Calculated properties

formula & space group & system & method & remark & result \\
\hline
NbP (niobium monophosphide) & P-6m2 & - & LDA+SOC & - & mean density of states in a window of roughly ±0.2 eV centred on EF 0.265 states/eV per atom; average Fermi velocity 3.027 10⁵ m/s \\
LaPb3 & Pm-3m & - & DFT (LDA) & - & mean density of states in a window of roughly ±0.2 eV centred on EF 0.652 states/eV per atom \\
CaGeSi & R3m & - & DFT (PBEsol) & - & mean density of states in a window of roughly ±0.2 eV centred on EF 0.209 states/eV per atom; average Fermi velocity 4.311 10⁵ m/s \\
IrCoAl4 & Cmmm & +1.5% uniaxial strain along [100], other dimensions held & DFT (PBE) & - & mean density of states in a window of roughly ±0.2 eV centred on EF 0.420 states/eV per atom \\
SnGe2Si2 & R3m & - & rSCAN & - & mean density of states in a window of roughly ±0.2 eV centred on EF 0.028 states/eV per atom \\
Ni4SiGe3 & Pm & +2.4% biaxial strain in the (010) plane, other dimensions held & optB88-vdW & - & mean density of states in a window of roughly ±0.2 eV centred on EF 0.356 states/eV per atom \\
TiMoS2Se2 & P3m1 & -1.5% uniaxial strain along [1-100], other dimensions held & PBE+D3(BJ) & doubtful & mean density of states in a window of roughly ±0.2 eV centred on EF 0.221 states/eV per atom \\
PtCoNi2Ge2Si2 & Pm & -1.5% biaxial strain in the (010) plane, other dimensions held & DFT (PBEsol) & - & mean density of states in a window of roughly ±0.2 eV centred on EF 0.287 states/eV per atom; E_strain 8.049 meV/atom; mean in-plane stress (negative in compression) -6.321 GPa \\
TaWMo2P4 & Amm2 & +2% biaxial strain in the (001) plane, other dimensions held & DFT (r2SCAN) & - & mean density of states in a window of roughly ±0.2 eV centred on EF 0.460 states/eV per atom; E_strain 20.25 meV/atom; mean in-plane stress (negative in compression) 10.63 GPa \\
Au2PbP2 & Cmcm & - & DFT (PBE) & - & mean density of states in a window of roughly ±0.2 eV centred on EF 0.326 states/eV per atom \\
Ce2SbO2 & I4/mmm & - & DFT (PBEsol) & - & mean density of states in a window of roughly ±0.2 eV centred on EF 1.841 states/eV per atom; spin polarisation near the Fermi level 93.93 %; highest spin moment of any atom 0.518 μ_B \\
TaNbN2 & Pmma & +1% uniaxial strain along [010] & vdW-DF & - & mean density of states in a window of roughly ±0.2 eV centred on EF 0.181 states/eV per atom \\